formula	space group	case	theory	calculated VBM–CBM gap [eV]	measured
cubic Laves phase Co2Zr	-	-0.8% [001] uniaxial strain	HSE06	0.00	-
Zn2CuPd	No. 225	in the PdCuAl2 lattice	rSCAN	0.00	-
Na3ClBr2	No. 164	-	MS2	4.93	-
Cu3Ag2	No. 12	-	HSE06	0.00	-
Sn2Pb3S2Te3	Cm	-	r2SCAN	0.78	-
wurtzite ZnS	No. 186	under an applied pressure of 4 GPa	TASK	4.14	ZnS (2H, P63mc) at ambient pressure: band gap = 3.91 eV (2 K, gap at Gamma)
Pt2Ta	No. 71	under an applied pressure of 6 GPa	HSE06	0.00	-
orthorhombic CdP2	-	-	rSCAN	1.62	CdP2 (phase not stated): band gap = 2.02 eV
Zn2AgCa	No. 166	-	HSE06	0.00	-
ordered AlAs0.5Sb0.5	No. 156	under an applied pressure of 2 GPa	LDA	0.32	-
CuV2CS2	No. 156	-	PBEsol	0.00	-
LiVZr	No. 129	under an applied pressure of 2.5 GPa	HSE06	0.00	-
BeSrPH	No. 156	in the CaBePH lattice	HSEsol	1.80	-
TaAgCl6	No. 148	under an applied pressure of 1.5 GPa	LAK	2.35	-
Ga3CuSb2Se2	No. 115	-	r²SCAN0	1.23	-
ordered Mg0.5Zn0.5Ga2O4	No. 160	-	PBEsol	2.12	Mg0.5Zn0.5Ga2O4 (alloy, spinel, Fd-3m): optical gap = 4.75 eV (single crystal, optical absorption)